Calculated properties

| crystal | system | theory | remark | ¹⁷O quadrupole coupling constant (C_Q) [MHz] |
|---|---|---|---|---|
| InGaZnO₄ (amorphous, quench rate = 270 K/ps) | O atom (bonded to 2 In and 2 Zn; to 3 In and 1 Zn without the defect; 3.48 Å from the defect) at interstitial H (charge -1; as a hydroxyl; nearest metals Zn at 2.6 Å, Zn at 2.7 Å, Zn at 2.8 Å, In at 2.9 Å and In at 3.3 Å) | HSE06 on r2SCAN geometries | such values missed their lab check; a learned potential made the glass; metals trap two of the electrons, and in HSE06 such forms are almost never as stable as charge +1; includes a lasting rearrangement of the glass | -2.69 |